We ran HSE06+rVV10 on r2SCAN+rVV10 geometries on one chromium atom on free-standing graphene with a single carbon vacancy whose 3 rim atoms are replaced by nitrogen (remark: not checked against measurements; the saddle is unconfirmed; leaving the opening costs more) and found that its barrier to pass through the sheet from where it lands is 2.07 eV.